* monoclinic tungsten molybdenum carbide W5Mo2C7 [Cm, monoclinic]: DFT (r2SCAN) length of lattice vector a 7.581 Å, unit-cell parameter b 2.914 Å, c-axis lattice parameter 13.18 Å, mass per unit volume 13.64 g/cc, avg. NN distance rNN 2.194 Å, conventional unit cell angle β 91.58 degrees
* Sn3PbSe2Te2 [I4/mmm], +1.5% biaxial strain in the (001) plane: optB88-vdW cell volume per atom 32.6 Å³/atom
* wolframite-type ScNbO4, -2% isotropic strain within the (001) plane: rSCAN (remark: doubtful) directionally averaged hole effective mass (harmonic mean) 1.223 mₑ
* rhombohedral Cd5S2SeTe2 [R3m, rhombohedral]: DFT (r2SCAN) length of lattice vector a 4.381 Å, c-axis lattice parameter 53.83 Å, mass per unit volume 5.346 g/cc, avg. NN distance rNN 2.626 Å, shortest bond length from Cd to its first coordination sphere 2.537 Å, distance from cadmium to the furthest atom in its first coordination sphere 2.834 Å
* rhombohedral In2O3, -2.4% isotropic strain within the (0001) plane: DFT (PBE) electron effective mass m* 0.17 mₑ [measured: unstrained In2O3 (cubic, Ia-3): electron mass 0.3 m_e]
* hafnium titanium selenide HfTi2Se6, isolated sheet: DFT (PBEsol) D(E) averaged from about 0.2 eV below to about 0.2 eV above EF 0.235 states/eV per atom, in-plane ⟨Y2D⟩ 61.95 N/m
* Mg2Zn3O5 [Imm2]: DFT (PBE) (remark: doubtful: it includes the strain energy of another functional's geometry) E_form -2.03 eV/atom
* monoclinic indium scandium aluminum nitride In2ScAlN4 [Pm, monoclinic]: DFT (PBEsol) (remark: without LO-TO splitting) ω_max(Γ) 648 cm⁻¹
* monoclinic ordered W0.5Mo0.5O3 [P21/m, monoclinic]: rVV10 K0 65 GPa
* rhombohedral iron tin germanide Fe3SnGe [R3m, rhombohedral], -0.75% isotropic strain within the (0001) plane: DFT (PBE) cell volume per atom 14.8 Å³/atom
* BiSbSeTe2, isolated sheet, +1% in-plane biaxial strain: RPBE (remark: doubtful) ionization potential (IP) 5.24 eV
* triclinic SnGe2Te3 [P1, triclinic], ordered P1 structure with 56% unlike-atom pairs: hybrid DFT (HSE06) calculated electronic band gap 0.35 eV
* tetragonal potassium lanthanum tin oxide KLaSn2O6 [I-42m, tetragonal]: DFT (r2SCAN) mass per unit volume 6.392 g/cc, avg. NN distance rNN 2.167 Å, length of lattice vector a 5.672 Å, c-axis lattice parameter 8.260 Å, Sn-site bond length averaged over the 6 nearest neighbours 2.062 Å
* orthorhombic Cs2Nb2I3Br3 [Amm2, orthorhombic], ε_biax = +1% in the (001) plane, all other strains zero: SevenNet-l3i5 (machine-learned potential) (remark: without LO-TO splitting) ω_max(Γ) 267 cm⁻¹
* monoclinic Ca2Si2Se3Te3 [Cm, monoclinic]: vdW-DF-cx calculated electronic band gap 0.00 eV
* tetragonal lithium strontium tin sulfide Li2SrSnS4 [I-42m, tetragonal], pressurized to 2 GPa: PBE+D3 directionally averaged hole effective mass (harmonic mean) 0.749 mₑ
* triclinic BiPF10 [P-1, triclinic], ε_biax = +3% in the (010) plane, all other strains zero: HSE06@PBE calculated min. direct gap 3.895 eV
* orthorhombic BaHfGe2O7 [Imma, orthorhombic]: SevenNet-l3i5+D3(BJ) (machine-learned potential) (remark: without LO-TO splitting) ω_max(Γ) 828 cm⁻¹
* rhombohedral rubidium yttrium phosphide Rb3Y2P3 [R-3m, rhombohedral]: PET-OMAD-S (machine-learned potential) C44 1.72 GPa
* wurtzite CdSe [P63mc]: DFT (PBE) Debye temperature from elastic constants 179.5 K [measured: Debye temperature 181 K]
* tetragonal manganese selenide MnSe [I-4m2, tetragonal]: DFT (r2SCAN) largest local magnetic moment (spin contribution) 4.322 μB
* cubic platinum silicide PtSi [P213, cubic]: LAK D(E) averaged from about 0.2 eV below to about 0.2 eV above EF 0.175 states/eV per atom
* trigonal scandium yttrium nitride Sc2YN3 [P-3m1, trigonal], -1% isotropic strain within the (0001) plane: PET-OMat-S (machine-learned potential) energy relative to the unstrained structure 3.324 meV/atom, half-trace of the in-plane stress tensor (compression negative) -4.279 GPa
* RhCo [R-3m]: DFT (PBE) mass per unit volume 10.50 g/cc, avg. NN distance rNN 2.611 Å, length of lattice vector a 2.641 Å, c-axis lattice parameter 12.72 Å, minimum Rh–neighbor distance d_min 2.611 Å
* tetragonal ordered Mg0.8Zn0.2O [I4/m, tetragonal], +1% isotropic strain within the (001) plane: DFT (PBEsol) electron effective mass m* 0.32 mₑ
* cubic ordered In0.75Ga0.25 [Fm-3m, cubic]: DFT (PBE) (remark: doubtful: the k-mesh, or the interpolation on it, may be too coarse) D(E) averaged from about 0.2 eV below to about 0.2 eV above EF 0.475 states/eV per atom, average electron speed at the Fermi level 9.235 10⁵ m/s
* trigonal magnesium tantalum sulfide Mg4Ta2S9 [P-3c1, trigonal]: MACE-MPA-0 (machine-learned potential) (remark: without LO-TO splitting) ω_max(Γ) 402 cm⁻¹
* tetragonal InBP2 [P-4m2, tetragonal]: DFT (PBEsol) softest optical mode frequency at q = 0 (negative if unstable) 114.8 cm⁻¹
* cubic C [Fd-3m, cubic], -3% isotropic strain within the (001) plane: LDA (VWN) directionally averaged hole effective mass (harmonic mean) 0.332 mₑ [measured: unstrained C (diamond, Fd-3m): hole mass 0.75 m_e (Hall effective mass)]
* Ba2LiScO4 [P4/mmm], -1% biaxial strain in the (001) plane: RPBE directionally averaged hole effective mass (harmonic mean) 0.946 mₑ
* rhombohedral indium aluminum cadmium oxide InAlCdO4 [R3m, rhombohedral], in the unit cell of InAlZnO4: DFT (PBEsol) (remark: without LO-TO splitting) ω_max(Γ) 812 cm⁻¹
* trigonal tantalum chromium aluminum carbide Ta5Cr3Al2C6 [P3m1, trigonal], -1.5% isotropic strain within the (0001) plane: DFT (PBE) (remark: doubtful) D(E) averaged from about 0.4 eV below to about 0.4 eV above EF 0.479 states/eV per atom, spin polarization around the Fermi energy 45.07 %, largest local magnetic moment (spin contribution) 1.745 μB, energy relative to the unstrained structure 5.366 meV/atom